optB88-vdW//r2SCAN+rVV10 predicts that the reaction O-[C4H12NSi]* + HfCp2Cl2 → O-Hf(C5H5)2Cl* + [C4H12NSi]Cl (HfCp2Cl2 = dichlorobis(cyclopentadienyl)hafnium) at a full inhibitor layer of bis(dimethylamino)dimethylsilane (bound by SiMe2(NMe2)2 + H* → SiC4H12N* + C2H7N; 2.1 per nm²), less one molecule per cell, on a-SiO$_{2}$ with an OH site density of 4.1 sites/nm² (1.45 nm² supercell) (remark: not checked against measurements; a spectator ligand has slipped on or left its metal; one patch of a glass that a learned potential made; the reference layer relaxed to a lower form; the slab has a lower form) has a saddle-point energy relative to the isolated reactants of 1.75 eV and an activation energy from the adsorbed state of 2.87 eV.